formula, symmetry, system, functional, enthalpy of formation [eV per atom], lab value
Cu2CoGeS4, I-42m, -, r2SCAN, -0.5, -
Ta₂CSe₂, #164, -, r2SCAN+rVV10, -0.9, -
LaCo₀.₂₅Ru₀.₇₅Si, #129, randomly substituted solid solution, r2SCAN+rVV10, -0.8, -
Si0.967Sn0.033, Fd-3m, random alloy, r2SCAN, 0.0, -
Cu₃WO₆, #205, -, r2SCAN, -1.4, -
BaRu₂O₆, #162, -, r2SCAN, -1.7, -
Sc₂WO₆, #136, -, r2SCAN, -3.2, -
GaTi8N4, I4/m, -, r2SCAN, -1.4, -
GaCl, C2/m, -, r2SCAN+rVV10, -0.9, -
Na₄Pt₃TiO₈, #12, -, r2SCAN, -1.6, -
IrVO₅, #15, -, r2SCAN, -1.6, -
HfTa₃C₄, #221, -, r2SCAN, -0.8, -
PdTe (palladium monotelluride), #160, -, r2SCAN, -0.4, "PdTe (kotulskite, P63/mmc): formation enthalpy -37.7 kJ/mol (298.15 K)"
Ca₃Ag₃Al, #12, -, r2SCAN, -0.3, -
Nb₁.₁₆₇V₃.₈₃₃Se₄, #87, randomly substituted solid solution, r2SCAN, -0.8, -
Sr2PbO4-type manganese orthogermanate, -, -, r2SCAN+U, -2.0, -